Ru (0001) deposited on Sr$_{3}$GeO (100) by r2SCAN+rVV10 (remark: this method failed a lab check: work of separation) => separation work 1.76 J/m²
TiAl (101) in contact with B-terminated Ta$_{2}$B (001) by r2SCAN+rVV10 => ideal work of separation (W$_{sep}$) 4.44 J/m², adhesion energy W$_{ad}$ (capped at twice the metal's surface energy) 4.09 J/m², wetting angle 0 degrees, metal–substrate distance 1.54 Å
AlInN$_{2}$ (100) [wurtzite (11-20)] deposited on Bi$_{2}$MoO$_{6}$ (110) by r2SCAN+rVV10 => separation work 1.53 J/m², shortest nearest-neighbour distance across the interface 1.79 Å, interface dipole 0.40 eV
Cu (001) in contact with B-terminated TaB$_{2}$ (0001) by r2SCAN+rVV10 => ideal work of separation (W$_{sep}$) 3.34 J/m², adhesion energy W$_{ad}$ (capped at twice the metal's surface energy) 3.34 J/m², wetting angle 49 degrees, metal–substrate distance 1.89 Å
GaAs (100) deposited on tetragonal PbTiO$_{3}$ (100) by r2SCAN+rVV10 => separation work 1.21 J/m², shortest nearest-neighbour distance across the interface 1.88 Å, interface dipole 0.58 eV
P63/mmc Tm(0001) on R-3m Bi(0001) by r2SCAN+rVV10 => separation work 1.39 J/m², shortest nearest-neighbour distance across the interface 2.92 Å, ΔΦ (Tm relative to Bi) -0.52 eV
BaZnO$_{2}$ (10-10) deposited on MgH$_{2}$ (100) by r2SCAN+rVV10 => separation work 1.29 J/m², shortest nearest-neighbour distance across the interface 1.66 Å, interface dipole -0.72 eV
Y$_{2}$MoO$_{6}$ (010) deposited on GdNbO$_{4}$ (010) by r2SCAN+rVV10 => separation work 2.17 J/m², shortest nearest-neighbour distance across the interface 2.31 Å, interface dipole -0.05 eV